Simulation summary

| crystal | symmetry | method | bulk modulus [GPa] |
|---|---|---|---|
| BaAg2Se2 | I4/mmm, #139 | WC | 58 |
| Pd5Ni3 | Cmm2, #35 | PET-OMat-S (machine-learned potential) | 173 |
| InAlAsBi | R3m, #160 | LDA | 52 |
| Ca5Cl2Br8 | P4/n, #85 | PET-OMAD-S (machine-learned potential) | 32 |